First-principles data

Q: What does r2SCAN+SOC give for a neutral Hf vacancy in Al4HfZr2C6 in R3m (52-atom cell, from the pure elements) (remark: doubtful: it includes the strain energy of another functional's geometry)?
A: The formation energy is 9.2 eV.